compound & system & theory & remark & decadic logarithm of the rate coefficient in s⁻¹ for reaction out of the adsorbed state at 250 °C \\
\hline
amorphous SiO₂ with 4.1 OH per 100 Å² of surface & reaction O-H* + Ru(acac)2(CO)2 → O-Ru(acac)(CO)2* + Hacac (Ru(acac)2(CO)2 = bis(acetylacetonato)dicarbonylruthenium) at a full inhibitor layer of (dimethylamino)trimethylsilane (bound by SiMe3(NMe2) + H* → SiC3H9* + C2H7N; 2.8 per nm²), 1.45 nm² cell, gas at 10 Pa & transition-state theory on ωB97M-V//r2SCAN+rVV10 & not checked against measurements; from a constrained structure, not a true saddle; one patch of a glass that a learned potential made; the slab has a lower form; with estimated vibrations & -24.5 \\
amorphous HfO₂ with 6.7 OH per 100 Å² of surface & reaction C3H9Si* + H2O → C3H10OSi + H* at a full inhibitor layer of chlorotrimethylsilane (bound by SiMe3Cl + H* → SiC3H9* + HCl; 2.5 per nm²), 1.19 nm² cell, gas at 10 Pa & transition-state theory on optB88-vdW//r2SCAN+rVV10 & r2SCAN+rVV10 missed its lab check on layers' densities and losses; one patch of a glass that a learned potential made; with estimated vibrations & -7.5 \\
β-Si3N4(0001) with 6.0 OH and 6.0 NH per nm², carrying the product of O-H* + MoO2(acac)2 → O-MoO2(acac)* + Hacac & reaction MoO2(acac)* + H2 → MoHO(OH)(acac)*, 1.50 nm² cell, gas at 10 Pa & transition-state theory on ωB97M-V//r2SCAN+rVV10 & not checked against measurements; the slab has a lower form; with estimated vibrations & -6.0 \\
amorphous Al₂O₃ with 7.2 OH per 100 Å² of surface & reaction O-H* + Ru(tmm)(CO)3 → O-Ru(CO)3(tmm·H)* (Ru(tmm)(CO)3 = tricarbonyl(trimethylenemethane)ruthenium) at a full inhibitor layer of acetylacetone (enol) (bound by Hacac + OH* → C5H7O2* + H2O; 3.6 per nm²), 1.11 nm² cell, gas at 10 Pa & transition-state theory on HSE06-D3(BJ)//r2SCAN+rVV10 & not checked against measurements; a higher saddle may lie on the way; a surface atom is drawn up, over an unknown barrier; an unconfirmed saddle; one patch of a glass that a learned potential made; the slab has a lower form; with estimated vibrations & -14.9 \\
clean (110) facet of W & reaction MoCp2H2 → C10H11Mo* + H* (by C-H scission; MoCp2H2 = bis(cyclopentadienyl)dihydridomolybdenum) at a full inhibitor layer of (dimethylamino)trimethylsilane (bound by SiMe3(NMe2) → SiC5H14N* + ½ H2; 2.0 per nm²), 1.48 nm² cell, gas at 10 Pa & transition-state theory on optB88-vdW//r2SCAN+rVV10 & not checked against measurements; from a constrained structure, not a true saddle; other bonds change too; the inhibitors move aside, over an unknown barrier; the top may be a constrained point on the way into the layer; with estimated vibrations & -10.2 \\
clean (0001) facet of Ru & reaction Ti(NMe2)4 → C8H23N4Ti* + H* (by C-H scission; Ti(NMe2)4 = tetrakis(dimethylamido)titanium) at a full inhibitor layer of acetylacetone (enol) (bound by Hacac → C5H7O2* + ½ H2; 2.5 per nm²), less one molecule per cell,, 1.57 nm² cell, gas at 10 Pa & transition-state theory on rev-vdW-DF2//r2SCAN+rVV10 & not checked against measurements; with estimated vibrations & 5.3 \\
amorphous Ta₂O₅ with 4.7 OH per 100 Å² of surface & reaction Ru(tmm)(CO)3 → Ru(tmm)(CO)2* + CO (Ru(tmm)(CO)3 = tricarbonyl(trimethylenemethane)ruthenium) at a full inhibitor layer of bis(dimethylamino)dimethylsilane (bound by SiMe2(NMe2)2 + H* → SiC4H12N* + C2H7N; 3.1 per nm²), less one molecule per cell,, 1.27 nm² cell, gas at 10 Pa & transition-state theory on HSE06-D3(BJ)//r2SCAN+rVV10 & not checked against measurements; one patch of a glass that a learned potential made; other bonds change too; the slab has a lower form; with estimated vibrations & -5.1 \\